ordered Al0.2Sc0.8N (space group R-3m), +2% (0001) biaxial strain | r²SCAN | strain perpendicular to the (0001) plane -0.767 %
Mn3SnN (space group R-3m), +2.4% biaxial strain in the (0001) plane | PBE | strain perpendicular to the (0001) plane -1.240 %